Simulation summary

| compound | system | method | remark | Hf 4f core-level shift relative to the free HfF4 molecule (solid BE from EF, molecular BE from E_vac) [eV] |
|---|---|---|---|---|
| TiN(001)–amorphous HfO2–TiN(001) junction | Hf atom (bonded to 4 O at 1.91 to 2.59 Å and 1 N at 2.03 Å; 1.9 Å from the defect's centre; 3.4 Å into the amorphous HfO2 from the electrode's outer plane) at an O vacancy (2.2 Å into the amorphous HfO2 from the electrode's outer plane) in a stack | r2SCAN ΔSCF | atoms' shifts narrowly missed their lab check; one small model of the interface; the stack has a lower, rebuilt form; includes a wider rearrangement of the stack; atoms move off their sites; a final state screened by an electron from the metal, up to 1 eV under the poorly screened one; the oxide's binding energies are probably too high | -8.53 |
| TaN(001)/a-HfO2/TaN(001) MIM structure with 4.8 added oxygen atoms per nm² | Hf atom (bonded to 5 O at 2.03 to 2.29 Å and 1 N at 2.14 Å; bonded to the added N; 3.0 Å into the amorphous HfO2 from the electrode's outer plane) at N on O's site (2.1 Å into the amorphous HfO2 from the electrode's outer plane) in a stack | r2SCAN ΔSCF | atoms' shifts narrowly missed their lab check; one small model of the interface; the stack has a lower, rebuilt form; includes a wider rearrangement of the stack; the oxide's binding energies are probably too high | -8.68 |